Computed values

crystal, symmetry, case, method, remark, result
ReTe2Cl12, P-1, -1.2% uniaxial strain along [001], DFT-LDA, -, largest spin moment on one atom 1.931 μB
VSn2PtS8, "P-3m1, trigonal", opposite spins on successive (10-10) layers, HSE06 hybrid DFT, -, largest spin moment on one atom 1.072 μB
Ag2CrS2F, "P-3m1, trigonal", moments aligned in the same direction, r2SCAN meta-GGA, -, largest spin moment on one atom 2.910 μB
Ni2CoGaO6, "R3, rhombohedral", +3% (0001) biaxial strain, r2SCAN meta-GGA, -, "largest spin moment on one atom 1.461 μB; energy relative to the unstrained cell 20.44 meV/atom; mean in-plane stress, positive in tension 11.97 GPa"
Cd2NiO3, "P-3m1, trigonal", moments aligned in the same direction, r2SCAN meta-GGA, -, largest spin moment on one atom 1.660 μB
ScTi2AsO6, "R3, rhombohedral", -, HSE06 hybrid DFT, -, largest spin moment on one atom 1.167 μB
Cr2TiNbN4, "P2/m, monoclinic", uud spin arrangement, HSE06 hybrid DFT, -, largest spin moment on one atom 2.599 μB
Sc4CoCu3, "P4/mmm, tetragonal", -, DFT (PBEsol), doubtful, largest spin moment on one atom 0.502 μB
RbCrVCl6, P-31c, +1.5% biaxial strain in the (0001) plane, HSE06 hybrid DFT, -, "largest spin moment on one atom 3.007 μB; energy relative to the unstrained cell 2.802 meV/atom; mean in-plane stress, positive in tension 0.780 GPa"
La2Mn2O5, "Pbam, orthorhombic", "+3% shear, axes [001] and [010]", r2SCAN meta-GGA, -, largest spin moment on one atom 3.858 μB; energy relative to the unstrained cell 2.446 meV/atom; shear stress 2.019 GPa
HoSe, I4/mmm, +2% uniaxial strain along [100], DFT (PBEsol), -, largest spin moment on one atom 3.403 μB
VTi5Al2, R-3m, -, DFT (PBEsol), doubtful: a reported test of magnetic order or of stability may not show what is said of it, largest spin moment on one atom 1.079 μB